DFT results

ordered Ge0.625Si0.375 (R3m) by MS0 => formation energy per atom 0.03 eV per atom
AlC2V3 (P63/mmc) by PET-MAD-S 1.6 (machine-learned potential) => isotropic shear modulus μ (Hill approximation) 153.7 GPa, modulus of elasticity (Hill average) 359.1 GPa, C11 380.6 GPa, C12 58.69 GPa, C13 98.59 GPa, C33 348.9 GPa
AsClSe (P3m1), (0001) biaxial strain, ε = +3% by LDA => lowest ω_opt(Γ) (< 0 if imaginary) 106.3 1/cm
AuBeO4V (I-4), using the BeAgVO4 cell parameters by HISS+SOC => calculated VBM–CBM gap 2.64 eV